At the r²SCAN + one-dimensional multiphonon theory with HSE06 coupling level, Ag on Ge's site in diamond-cubic Ge [Fd-3m] (net spin 0 μB at charge +1 and 1 μB at charge 0) (remark: the spin is unsure; the carrier changes its orbital on the way; depends on the cell's size; from an extrapolated curve; such values missed their lab check badly, and real capture can be far faster) shows a direct multiphonon capture cross-section at 300 K (hole capture at charge 0) of 5.7e-14 cm².

According to HISS + one-dimensional multiphonon theory with HSE06 coupling, interstitial N in monoclinic HfO2 [P21/c] (net spin 1 μB at charge +2 and 0 μB at charge +1) (remark: the host also self-traps holes; such values missed their lab check badly, and real capture can be far faster) has a direct multiphonon capture cross-section at 300 K (hole capture at charge +1) of 1.5e-17 cm².